Computed values

## Ru2IrCuAl2 [F222]
PET-OMAD-S (machine-learned potential) results
lowest ω_opt(Γ) (< 0 if imaginary): 53.43 cm^-1

## tetragonal LuAg2GaS4 [I-4]
HSE06 results
remark: without LO-TO splitting
maximum zone-center phonon frequency (no LO-TO splitting): 352 cm^-1

## orthorhombic NaSnBr3 (sodium tin tribromide) [Cmc21], +1% biaxial strain in the (010) plane
rVV10 results
energy relative to the unstrained structure: 0.493 meV/atom
mean in-plane stress σ_∥ (positive = tensile): 0.242 GPa

## In5Sb3As2 [C2]
PET-OMAD-S (machine-learned potential) results
formation energy from the elements: -0.12 eV/atom